Simulation summary

HSE06 gives Pb₃STe₂ (space group P-3m1, #164) a heat of formation of -0.48 eV atom⁻¹. PBEsol gives ZrCo6P4 (space group P-6m2) a heat of formation of -0.89 eV atom⁻¹. HSE06 predicts that La₃CuSnS₇ (space group P6₃, #173) has a heat of formation of -1.74 eV atom⁻¹. WC gives TiPtGe (space group P-43m, #215) (remark: doubtful: it includes the strain energy of another functional's geometry) a heat of formation of -0.55 eV atom⁻¹. TPSS predicts that MoAg (space group Pm-3m, #221) (remark: doubtful: it includes the strain energy of another functional's geometry) has a heat of formation of 0.96 eV atom⁻¹. vdW-DF3-opt2 predicts that antimonselite (Sb₂Se₃) has a heat of formation of -0.25 eV atom⁻¹. In experiments on Sb2Se3 (Pnma), the formation enthalpy is -0.263 eV/atom (orthorhombic). AM05 gives TaCu₂Al₅ (space group I4/mmm, #139) (remark: doubtful: it includes the strain energy of another functional's geometry) a heat of formation of -0.19 eV atom⁻¹. PBEsol gives CsMnOsO₆ (space group P-31m, #162) a heat of formation of -1.35 eV atom⁻¹. SevenNet-l3i5 (machine-learned potential) predicts that InLu₅N₆ (space group C2/m, #12) has a heat of formation of -1.56 eV atom⁻¹. r2SCAN predicts that Sr₂HfS₄ (space group Pbam, #55) has a heat of formation of -2.19 eV atom⁻¹. r2SCAN gives VAu3 (space group I4/mmm) (remark: not the ground state) a heat of formation of -0.06 eV atom⁻¹. PET-OMat-S (machine-learned potential) gives AgSbSn (space group R-3m, #166) (remark: doubtful: it relaxed to a cell whose proportions differ from the given one's by over 8%) a heat of formation of 0.06 eV atom⁻¹. PBEsol gives ZrIr₈ (space group I4/mmm, #139) a heat of formation of -0.23 eV atom⁻¹. r2SCAN gives In4Sb3PS4 (space group Cm) (remark: doubtful: it includes the strain energy of another functional's geometry) a heat of formation of -0.42 eV atom⁻¹. r2SCAN predicts that Sc₄O (space group Cmce, #64) has a heat of formation of -1.26 eV atom⁻¹. vdW-DF-cx gives TaPtSe₂Te₂ (space group P-3m1, #164) (remark: doubtful: it includes the strain energy of another functional's geometry) a heat of formation of -0.33 eV atom⁻¹. r2SCAN predicts that Mg₆TiS₈ (space group Fm-3m, #225) has a heat of formation of -1.64 eV atom⁻¹. SevenNet-l3i5 (machine-learned potential) predicts that CsAgAu₂Se₂ (space group C2/c, #15) has a heat of formation of -0.48 eV atom⁻¹. PBEsol predicts that Mn₆InGa₃Al₂ (space group Cm, #8) has a heat of formation of -0.09 eV atom⁻¹. PBEsol gives Pd2Cd (space group P63/mmc) a heat of formation of -0.27 eV atom⁻¹. HSE06+D3(BJ) gives TiPt₂Se₆ (space group C2/m, #12) (remark: doubtful: it includes the strain energy of another functional's geometry) a heat of formation of -0.66 eV atom⁻¹. HSE06 gives Cu₃AsSe₄ (space group Pm, #6) (remark: doubtful: it includes the strain energy of another functional's geometry) a heat of formation of -0.12 eV atom⁻¹. In experiments on Cu3AsSe4 (I-42m), the formation enthalpy is -157.2 kJ/mol (298 K, EMF). HSE06 predicts that VRh₈ (space group I4/mmm, #139) has a heat of formation of -0.24 eV atom⁻¹. r2SCAN+rVV10 predicts that Al₃SbSeS₂ (space group Cm, #8) has a heat of formation of -0.38 eV atom⁻¹. MACE-MPA-0 (machine-learned potential) gives Mg₅Pt₆Al (space group Immm, #71) a heat of formation of -0.90 eV atom⁻¹. PET-OMat-S (machine-learned potential) predicts that Ni₃Sn₄ (space group P-3m1, #164) has a heat of formation of -0.12 eV atom⁻¹. In experiments on Ni3Sn4 (C2/m), the formation enthalpy is -0.249 eV/atom (298 K). PBEsol gives WOs3P6Sb2 (space group Cm) a heat of formation of -0.04 eV atom⁻¹. r2SCAN predicts that L12 VPd₃ has a heat of formation of -0.26 eV atom⁻¹. SevenNet-l3i5 (machine-learned potential) predicts that Ca₂Ir₄CdSi₃ (space group P-4m2, #115) has a heat of formation of -0.67 eV atom⁻¹. r2SCAN+D3(BJ) predicts that ScHTeSe (space group Cmc21) has a heat of formation of -1.00 eV atom⁻¹. WC gives Y₉ZnGa₂ (space group Cmmm, #65) (remark: doubtful: it includes the strain energy of another functional's geometry) a heat of formation of -0.26 eV atom⁻¹. HSE06 predicts that SrPd3Cu2 (space group P6/mmm) (remark: doubtful: it includes the strain energy of another functional's geometry) has a heat of formation of -0.47 eV atom⁻¹.